monoclinic Cd4S3Se in Pc; Stillinger-Weber (force field); volume 25.5 Å³ per atom
orthorhombic rubidium potassium niobium oxide (RbKNb2O6) in Amm2; GGA-PBEsol; calculated smallest direct gap 2.355 eV
trigonal HfPt2S2Se4 in P3m1, external pressure of 0.5 GPa; HSE06+D3; calculated smallest direct gap 1.500 eV
orthorhombic intermetallic GdY2Zn6Al6 in Fmmm; GGA-PBEsol; volume 17.9 Å³ per atom